| compound | space group | system | functional | volume [A^3/atom] |
|---|---|---|---|---|
| Pb2CGe | P-4m2 | - | optB88-vdW | 26.7 |
| ScAlN2 | R-3m | -1% biaxial strain in the (0001) plane | PBE | 9.9 |
| HfZr2S6 | No. 139 | - | MACE-MPA-0 (machine-learned potential) | 20.4 |
| GaScO3 | No. 155 | - | SevenNet-0 (machine-learned potential) | 11.0 |
| NiCuAl4 | No. 123 | - | SevenNet-l3i5 (machine-learned potential) | 15.9 |
| ordered Hg0.5Zn0.5Se | No. 160 | (0001) biaxial strain, ε = +2% | PBEsol | 26.1 |
| Pr3Fe3Zn8Ga | No. 221 | - | PBE | 18.8 |
| KLaTi2O6 | Amm2 | +1% uniaxial strain along [100] | PBEsol | 11.8 |